DFT results

surface-fluorinated (-111)-oriented monoclinic HfO₂ (fluorine areal density 18.3 nm⁻²), C atom (bonded to 3 H and C; one of 6 alike) of intact adsorbed SiH2(NHtBu)2, surface coverage 0.76 nm⁻²
functional: PBEsol ΔSCF on r2SCAN+rVV10 geometries
remark: not checked against measurements; the surface is metastable, as it has a lower form; a bond of the surface opens
core-level C 1s binding-energy shift (relative to C bonded to 3 H and C in gaseous SiH2(NHtBu)2): -0.21 eV

OH-terminated α-cristobalite SiO₂(101) bearing 4.9 single Si–OH groups per square nanometer, C atom (bonded to 2 H and 2 C; one of 3 alike) of intact adsorbed Y(EtCp)3, surface coverage 0.61 nm⁻²
functional: PBEsol ΔSCF on r2SCAN+rVV10 geometries
remark: not checked against measurements
core-level C 1s binding-energy shift (relative to C bonded to 2 H and 2 C in gaseous Y(EtCp)3): -0.48 eV

F-covered AlN(0001) (3 F per 4 topmost Al), C atom (bonded to 3 H and C) of intact adsorbed acetic acid, surface coverage 1.00 nm⁻²
functional: HSE06 ΔSCF on r2SCAN+rVV10 geometries
remark: not checked against measurements; the slab has an unscreened polarization field; a bond of the surface opens
C 1s CLS vs. the C site with 3 H and one C as bonded neighbors in gas-phase AcOH: 0.59 eV

pristine copper (110) substrate, C atom (in C6H5CoO; bonded to O and Co, and to 2 Cu of the surface) of the adsorbed product of the step CoCp(CO)2 → Co(C5H5)(CO)* + CO*, surface coverage 0.93 nm⁻²
functional: r2SCAN ΔSCF on r2SCAN+rVV10 geometries
remark: not checked against measurements; the product may have lower forms
C 1s binding energy shift vs. C bound to O and Co in gaseous CpCo(CO)2 (adsorbate-free surface's work function added): -2.74 eV
initial-state part of the C 1s shift (relative to C bonded to O and Co in gaseous CoCp(CO)2, after adding the adsorbate-free surface's work function): 0.23 eV
final-state (screening) part of the C 1s shift (relative to C bonded to O and Co in gaseous CoCp(CO)2, after adding the adsorbate-free surface's work function): -2.97 eV

α-Al₂O₃ (0001) (hydroxylated, bridging OH: 15.3 nm⁻²), C atom (in a molecule with no bond to the surface; bonded to 3 H and C) of intact adsorbed BuNH2, surface coverage 0.73 nm⁻²
functional: PBEsol ΔSCF on r2SCAN+rVV10 geometries
remark: not checked against measurements
core-level C 1s binding-energy shift (relative to C bonded to 3 H and C in gaseous BuNH2): -0.88 eV

(2×2)-O/Ru(0001) (0.25 ML, hcp hollow), C atom (bonded to 3 H and C; 5.1 Å above the adsorbate-free surface's top heavy atom; one of 3 alike) of intact adsorbed Mo(NtBu)2(NMe2)2, surface coverage 0.57 nm⁻²
functional: PBEsol ΔSCF on r2SCAN+rVV10 geometries
remark: not checked against measurements; the hole is probably overscreened in this small cell; a charge-transfer final state, so the main line may lie higher
core-level C 1s binding-energy shift (relative to C bonded to 3 H and C in gaseous Mo(NtBu)2(NMe2)2, after adding the adsorbate-free surface's work function): 0.69 eV

pristine platinum (111) substrate, C atom (bonded to O and 2 C, and to Pt of the surface; C-O 1.36 Å, C-C 1.49 to 1.53 Å, C-surface Pt 2.11 Å) of intact adsorbed hexafluoroacetylacetone (enol), surface coverage 0.94 nm⁻²
functional: RPBE ΔSCF on r2SCAN+rVV10 geometries
remark: not checked against measurements
core-level C 1s binding-energy shift (relative to C bonded to O and 2 C in gaseous Hhfac, 1.23, 1.43 and 1.54 Å from its heavy neighbours, after adding the adsorbate-free surface's work function): -3.05 eV

pristine cobalt (0001) substrate, C atom (bonded to 4 C) of intact adsorbed tBuCOOH, surface coverage 1.19 nm⁻²
functional: RPBE ΔSCF on r2SCAN+rVV10 geometries
remark: not checked against measurements; the hole is probably overscreened in this small cell; a charge-transfer final state, so the main line may lie higher
core-level C 1s binding-energy shift (relative to C bonded to 4 C in gaseous tBuCOOH, after adding the adsorbate-free surface's work function): -0.31 eV

Mo(110) with half a monolayer of O adsorbed at three-fold hollows in a (2×1) pattern, C atom (bonded to 2 H and 2 C; one of 2 alike) of intact adsorbed BuNH2, surface coverage 0.89 nm⁻²
functional: PBEsol ΔSCF on r2SCAN+rVV10 geometries
remark: not checked against measurements; the hole is probably overscreened in this small cell
core-level C 1s binding-energy shift (relative to C bonded to 2 H and 2 C in gaseous BuNH2, a mean over 2 such atoms, after adding the adsorbate-free surface's work function): -0.32 eV

clean NiSi(010) (Pnma setting, b the shortest axis), C atom (bonded to 2 H, C and Zn, and to Ni of the surface) of intact adsorbed ZnEt2, surface coverage 0.44 nm⁻²
functional: r2SCAN ΔSCF on r2SCAN+rVV10 geometries
remark: not checked against measurements; the thin slab distorts; the surface is metastable, as it has a lower form; at best metastable, as a reacted form is lower
core-level C 1s binding-energy shift (relative to C bonded to 2 H, C and Zn in gaseous ZnEt2, after adding the adsorbate-free surface's work function): -1.25 eV
initial-state part of the C 1s shift (relative to C bonded to 2 H, C and Zn in gaseous ZnEt2, after adding the adsorbate-free surface's work function): 1.43 eV
final-state (screening) part of the C 1s shift (relative to C bonded to 2 H, C and Zn in gaseous ZnEt2, after adding the adsorbate-free surface's work function): -2.68 eV